Simulation summary

At the DFT-PBEsol level, ordered Ta0.75Nb0.25 (space group Fm-3m) shows a density of states within about 0.4 eV of the Fermi energy of 1.298 states/eV per atom, a polycrystalline shear modulus in the Voigt-Reuss-Hill approximation of 64.45 GPa, a Young's modulus (Voigt–Reuss–Hill average) of 174.7 GPa, a highest Gamma-point phonon wavenumber of the calculated cell of 191.3 cm^-1, a ΔE_mix vs. Im-3m Ta and Im-3m Nb of -0.755 meV/atom and a Voigt-Reuss-Hill Poisson ratio ν_VRH of 0.356.
At the DFT-PBE level, neutral V_Bi (next to 3 Ga and 1 In) in InGa2Bi3 (space group P3m1) (24-atom cell) shows a density of states within about 0.4 eV of the Fermi energy of 0.356 states/eV per atom.
According to DFT-PBEsol, Li (space group Cmcm) has a density of states within about 0.4 eV of the Fermi energy of 0.469 states/eV per atom.
At the DFT-PBE level, Hf2Zr3TiC2N4 (space group Amm2) (remark: doubtful: the k-mesh, or the interpolation on it, may be too coarse) shows a density of states within about 0.4 eV of the Fermi energy of 0.292 states/eV per atom.